When the initial uptake of (2,4-dimethylpentadienyl)(ethylcyclopentadienyl)ruthenium after the inhibitor acetylacetone (enol) (100 Pa; a layer with a one-molecule gap in each cell wherever it stays) on bare TiN(100) versus amorphous Si3N4 with 4.3 NH2 and 4.3 NH per nm² (precursor at 10 Pa) is calculated with transition-state theory on rev-vdW-DF2//r2SCAN+rVV10 (no better than guessing on published processes) (remark: this method missed its lab check on sticking probabilities; first steps on ideal surfaces, not a film's selectivity; one patch of a glass that a learned potential made; the slab has a lower form; this approach missed its lab check on selectivity; uptake on Si3N4 may be too low; uptake on TiN(100) may be too low), the decades of uptake selectivity, TiN(100) over Si<sub>3</sub>N<sub>4</sub>, at 250 °C is -38.7 and the decades of uptake selectivity, TiN(100) over Si<sub>3</sub>N<sub>4</sub>, at 350 °C is -33.5.